Calculated properties

MgO10Sn4Zn in Amm2, no. 38, Ga_Sn center (site 1 of 2), 1-in-12 replacement
functional: r²SCAN
largest spin moment on one atom: 0.130 μB

sphalerite zinc selenide, Ga_Zn center, 1-in-16 replacement
functional: PBEsol
substitution energy: 1.36 eV

HfZrSi2 in P21/m, (100) surface, 5.3 Å film
functional: PBE
mean distance to the nearest neighbour: 2.646 Å
distance between the film's outermost nuclei: 3.870 Å
shortest distance between two atoms: 2.624 Å

barium sulfite (BaSO3) in Pnma, no. 62
functional: SevenNet-l3i5 (machine-learned potential)
elastic Debye temperature: 266.6 K